DFT results

monoclinic ZrO₂, Pt atom occupying a Zr lattice site (Pt_Zr), charge -3, spin 1/2, about C1 symmetry, nucleus: Pt with 4 O at 2.02 to 2.33 Å and 1 Zr at 2.79 Å, part of the defect and with the most spin; DD-PBE0 on HSE06 geometries (remark: transition-metal guests' couplings missed their lab check; this charge is never the stable one; much of the isotropic part may be the PAW potential's error; the orbital term is left out, and may be large); average of the three principal values of the ¹⁹⁵Pt hyperfine tensor 1117 MHz